clean Cu(111) vs. a-Si3N4, σ(NH2) = 4.3 nm⁻², σ(NH) = 4.3 nm⁻², initial uptake of tetrakis(tert-butoxo)hafnium after the inhibitor pyridine (100 Pa; a full layer wherever it stays), precursor at 10 Pa | transition-state theory on optB88-vdW//r²SCAN+rVV10 (no better than guessing on published processes) (remark: r2SCAN+rVV10 missed its lab check on sticking probabilities; first steps on ideal surfaces, not a film's selectivity; one patch of a glass that a learned potential made; the slab has a lower form; this approach missed its lab check on selectivity; uptake on Cu(111) is rough) | log10 of the uptake rate on Cu(111) over that on Si3N4 (150 °C): -0.5